Computed values

* Sr2OI2 (Cmmm): SevenNet-0 (machine-learned potential) formation energy -2.08 eV per atom
* CrMn2GaN (P4/mmm), (001) in-plane biaxial strain of -1%: LDA density of states within about 0.2 eV of the Fermi level 0.947 states/eV per atom, spin polarisation near the Fermi level 7.64 %, largest spin moment on one atom 0.953 μB, energy relative to the unstrained cell 3.913 meV/atom, mean in-plane stress, positive in tension -6.345 GPa
* Mn2CoB2O6 (Pnnm): PBE+U lattice constant a 4.627 Å, lattice constant b 5.638 Å, lattice constant c 8.875 Å
* W2MoO9 (Cmmm), -2% biaxial strain in the (001) plane: PBEsol (remark: doubtful: the gap is so narrow that the bands may be inverted) electron effective mass 0.22 electron masses
* MgTl2As2 (R-3m): r2SCAN volume 26.5 Å³ per atom
* ordered GaP0.75As0.25 (Cm): PET-OMAD-S (machine-learned potential) volume 20.7 Å³ per atom
* InGaAlP3 (Cm), Cm configuration, 57% heteroatomic pairs: PBE energy relative to the Cm order with 71% unlike pairs 10.43 meV/atom
* TaNbP4 (Cm), +1.5% uniaxial strain along [100]: PET-OMat-S (machine-learned potential) volume 16.3 Å³ per atom
* ordered Hg0.8Zn0.2S (R3m): RPBE (remark: doubtful: it includes the strain energy of another functional's geometry) formation energy -0.06 eV per atom
* NiSi3P4 (I-42m), [110] axis strained by +4.5%, remaining dimensions unchanged: LDA energy relative to the unstrained cell 20.65 meV/atom, uniaxial stress, positive in tension 8.326 GPa
* Ti2CN (P3m1), -1.2% axial strain in the [0001] direction: PET-OMat-S (machine-learned potential) energy relative to the unstrained cell 1.861 meV/atom, uniaxial stress, positive in tension -4.934 GPa
* Au3Sb (Pmm2): r2SCAN (remark: doubtful: it relaxed to a cell whose proportions differ from the given one's by over 8%) density of states within about 0.2 eV of the Fermi level 0.326 states/eV per atom, mean Fermi velocity 8.331 10⁵ m/s
* ordered GaP0.5As0.25Sb0.25 (R3m): PBE+D3(BJ) (remark: doubtful: it includes the strain energy of another functional's geometry) formation energy -0.24 eV per atom
* Sr2LuIn (Fm-3m): PBE density 5.379 g/cm³, mean distance to the nearest neighbour 3.599 Å, lattice constant a 8.312 Å, mean distance from the Lu site to its 8 nearest neighbours 3.599 Å
* ordered Na0.6Li0.4F (I4/mmm): HSE06 calculated smallest direct gap 8.732 eV
* La2MoFeSi2 (P-4m2): PBEsol density of states within about 0.2 eV of the Fermi level 1.180 states/eV per atom, spin polarisation near the Fermi level -23.19 %, largest spin moment on one atom 2.081 μB
* LiBiO3 (lithium bismuthate) (R3c), lattice fixed to that of LiNbO3: PBEsol lowest optical phonon at the zone centre (negative if imaginary) 159.2 cm⁻¹
* CdCuO2 (P-4m2): PBEsol (remark: without LO-TO splitting) highest zone-center phonon 565 cm⁻¹
* Pb3SnI8 (P3m1): rev-vdW-DF2 (remark: doubtful) hole mass (harmonic mean over directions) 1.246 m_e
* Fe2Co3Pt3 (P-4m2), +2.4% uniaxial strain along [001]: PBE density of states within about 0.2 eV of the Fermi level 0.845 states/eV per atom, spin polarisation near the Fermi level -59.54 %, largest spin moment on one atom 2.997 μB, energy relative to the unstrained cell 3.635 meV/atom, uniaxial stress, positive in tension 3.849 GPa
* Ga3YN4 (P3m1): PBEsol lowest optical phonon at the zone centre (negative if imaginary) 53.11 cm⁻¹
* Al4Se3S (P3m1): PBE+D3 electron effective mass 0.49 electron masses
* BiCoO3 (bismuth cobaltite) (Pnma): PBE+U magnetic moment 0.00 μB per atom
* IrS2 (P-3m1): PBE+D3(BJ) density of states within about 0.2 eV of the Fermi level 0.524 states/eV per atom, mean Fermi velocity 4.279 10⁵ m/s, shear modulus (Hill average) 40.47 GPa, Young's modulus (Hill average) 103.8 GPa, energy relative to the Pnma structure 140.8 meV/atom
* cubic PbVO3 (Pm-3m): PBE mean distance to the nearest neighbour 2.109 Å, lattice constant a 3.896 Å, mean distance from the V site to its 6 nearest neighbours 1.948 Å
* HfSiC2 (R3m): PBE (remark: without LO-TO splitting) highest zone-center phonon 763 cm⁻¹
* Ni2GaBi (Pmn2_1): PBE lattice constant a 4.053 Å, lattice constant b 6.236 Å, lattice constant c 5.171 Å, density 10.06 g/cm³, mean distance to the nearest neighbour 2.539 Å, shortest distance from Bi to its first shell of neighbours 2.753 Å
* RuCoPdNi (Pmmm): WC density of states within about 0.2 eV of the Fermi level 1.459 states/eV per atom, mean Fermi velocity 2.521 10⁵ m/s, spin polarisation near the Fermi level -11.75 %, largest spin moment on one atom 1.789 μB
* Sc4In3YN8 (Pm), (001) in-plane biaxial strain of -1.6%: PET-MAD-S 1.6 (machine-learned potential) volume 11.9 Å³ per atom
* Ti3MoCN (Imm2), -1.5% axial strain in the [010] direction: PBEsol density of states within about 0.2 eV of the Fermi level 0.522 states/eV per atom, energy relative to the unstrained cell 3.282 meV/atom, uniaxial stress, positive in tension -5.135 GPa
* ordered Si0.5Ge0.5 (Cm): GFN1-xTB (tight binding) volume 23.1 Å³ per atom
* TiNbRu2 (P4/mmm): PBEsol formation energy -0.48 eV per atom